First-principles data

| Crystal | Space group | Case | Method | Average lattice thermal conductivity at 300 K [W/m-K] | Lattice thermal conductivity perpendicular to the c axis at 300 K [W/m-K] | Isotropic average of the lattice thermal conductivity tensor at 300 K in the absence of isotopic disorder [W/m-K] |
|---|---|---|---|---|---|---|
| InAl2N3 | No. 119 | (001)-plane biaxial strain: -3% | PET-OMat-S (machine-learned potential) | 94.82 | 117.4 | 95.42 |